DFT results

At the r²SCAN level, Al7PAs6 (R3m) (+2% biaxial strain in the (0001) plane, other dimensions held) shows a directionally averaged hole effective mass (harmonic mean) of 0.296 mₑ, an elastic strain energy of 10.10 meV/atom and a mean in-plane normal stress in the tension-positive convention of 3.530 GPa.
According to rVV10, C6Br8O4 (P-1, triclinic) (3 GPa) (remark: doubtful) has a directionally averaged hole effective mass (harmonic mean) of 2.503 mₑ.